Computed values

According to DFT (LDA), AgRbBr2 (R-3m) has a formation energy per atom of -1.19 eV atom⁻¹. According to DFT-PBEsol, Ga3AlCO4 (Cc) has a formation energy per atom of -1.60 eV atom⁻¹.